DFT-PBEsol run on Y3ScIn4 (P4/mmm), neutral indium-on-yttrium antisite (8-fold site), periodic cell with 32 atoms finished: density of states N(E) averaged over approximately EF ± 0.4 eV = 0.667 states/eV per atom
DFT-HSE06 run on MnFe6Co7 (P2/m), Ag substituting for Fe (site 1 of 3), 8.33% Ag finished: density of states N(E) averaged over approximately EF ± 0.4 eV = 0.298 states/eV per atom, spin polarization around the Fermi energy = -29.80 %, total spin moment per cell = 66.1 Bohr magnetons, highest spin magnetic moment among all atomic sites = 3.706 Bohr magnetons
DFT-r2SCAN run on Ta4TiV3Fe4 (P2/m) finished: density of states N(E) averaged over approximately EF ± 0.4 eV = 1.007 states/eV per atom, isotropic shear modulus μ (Hill approximation) = 88.55 GPa, Young's modulus E in the Hill approximation = 235.8 GPa, mixing energy relative to TaVFe and TaTiFe in the Imma structure = 21.79 meV per atom, polycrystalline Poisson's ratio ν (Hill average) = 0.332, vL (polycrystal) = 5.540 km/s
DFT-r2SCAN run on trilayer nickelate La438, substitutional indium impurity at the nickel site (site 2 of 2), 1 in every 6 substituted finished: density of states N(E) averaged over approximately EF ± 0.4 eV = 0.099 states/eV per atom, spin polarization around the Fermi energy = -10.24 %, total spin moment per cell = 3.682 Bohr magnetons, highest spin magnetic moment among all atomic sites = 1.182 Bohr magnetons